Simulation summary

Si(001)-(2×1):H, reaction Si2H6(g) + H* → Si2H5* + H2(g) (exchange with a surface group; the molecule's Si atom gives one of its own H atoms to the leaving group, and takes the surface's) at a surface Si atom, 2.36 nm² cell
functional: transition-state theory on r²SCAN+rVV10
remark: not checked against measurements
base-10 logarithm of the rate constant (s⁻¹) at 800 °C, with the adsorbed state as the initial state: 4.0

amorphous SiO2 with a surface OH density of 4.1 nm⁻², reaction O-H* + AlMe3 → O-AlMe2* + CH4 (first ligand exchange), 1.45 nm² cell
functional: transition-state theory on RPBE//r²SCAN+rVV10
remark: r2SCAN+rVV10 missed its lab check on barriers; one patch of a glass that a learned potential made
log_10 k(100 °C) for barrier crossing by the adsorbed reactant (k in s⁻¹): 9.2
log_10 k(200 °C) for barrier crossing by the adsorbed reactant (k in s⁻¹): 10.0
log_10 k(300 °C) for barrier crossing by the adsorbed reactant (k in s⁻¹): 10.5

H-passivated Si0.5Ge0.5(001)-(2×1) strained to the Si lattice constant (−2.0%), reaction H* + H* → H2(g) (recombinative desorption) at the two atoms of one dimer (Ge-H and Ge-H), 2.36 nm² cell
functional: transition-state theory on HSE06-D3(BJ)//r²SCAN+rVV10
remark: r2SCAN+rVV10 missed its lab check on barriers; a higher saddle may lie on the way; one random arrangement of the alloy; other bonds change too; the surface rearranged as it relaxed
log10[k(400 °C)/s⁻¹]: -2.7
log10[k(600 °C)/s⁻¹]: 1.1
log10[k(800 °C)/s⁻¹]: 3.5
log10[k(1000 °C)/s⁻¹]: 5.1

β-Si3N4(0001) with 6.0 NH2 and 6.0 NH per nm², reaction N-Hf(NH2)(NMe2)2* + NH3 → N-Hf(NH2)2(NMe2)* + HNMe2 (co-reactant's ligand exchange; following N-H* + Hf(NMe2)4 → N-Hf(NMe2)3* + HNMe2 and then N-Hf(NMe2)3* + NH3 → N-Hf(NH2)(NMe2)2* + HNMe2; the grafted Hf is bonded to one NH and one NH2 of the surface), 1.50 nm² cell
functional: transition-state theory on r²SCAN+rVV10
remark: this method missed its lab check on barriers; the products lie above the transition state
base-10 logarithm of the rate constant (s⁻¹) at 300 °C, with the adsorbed state as the initial state: 7.2
base-10 logarithm of the rate constant (s⁻¹) at 400 °C, with the adsorbed state as the initial state: 8.1

4H-polytype SiC(0001) otherwise covered by H, reaction C2H5* → H* + C2H4(g) (β-hydride elimination; the group's β H atom goes to the Si atom that bore the alkyl) at two neighbouring top atoms (Si-C2H5 and Si-H), 0.98 nm² cell
functional: transition-state theory on ωB97M-V//r²SCAN+rVV10
remark: not checked against measurements
log10[k(1100 °C)/s⁻¹]: -0.9
log10[k(1350 °C)/s⁻¹]: 1.3
log10[k(1600 °C)/s⁻¹]: 2.9

Ge(001) 2×1 surface without co-adsorbates, reaction In(CH3)2* → InCH3* + CH3* (decomposition of an adsorbed fragment; the group's CH3 moves to a surface Ge atom that is bonded to its site, and its In atom bonds to a surface Ge atom that is two bonds from its site) at neighbouring atoms of two dimers in one row (Ge-In(CH3)2 and Ge-CH3), 2.56 nm² cell
functional: transition-state theory on HSE06-D3(BJ)//r²SCAN+rVV10
remark: r2SCAN+rVV10 missed its lab check on barriers; a lower path may exist; the surface rearranged as it relaxed
log10[k(300 °C)/s⁻¹]: 5.6
log10[k(400 °C)/s⁻¹]: 6.6
log10[k(500 °C)/s⁻¹]: 7.4

m-HfO2(-111) surface with mixed hydroxylation, 2.3 bridging and 2.3 terminal OH per nm², reaction O-H* + Hf(MeCp)2Me(OMe) → O-Hf(MeCp)Me(OMe)* + MeCpH (first ligand exchange), 1.31 nm² cell
functional: transition-state theory on ωB97M-V//r²SCAN+rVV10
remark: r2SCAN+rVV10 missed its lab check on barriers; a higher saddle may lie on the way; crowded by its periodic images
base-10 logarithm of the rate constant (s⁻¹) at 100 °C, with the adsorbed state as the initial state: -7.0
base-10 logarithm of the rate constant (s⁻¹) at 200 °C, with the adsorbed state as the initial state: -2.8
base-10 logarithm of the rate constant (s⁻¹) at 300 °C, with the adsorbed state as the initial state: -0.1
base-10 logarithm of the rate constant (s⁻¹) at 400 °C, with the adsorbed state as the initial state: 1.8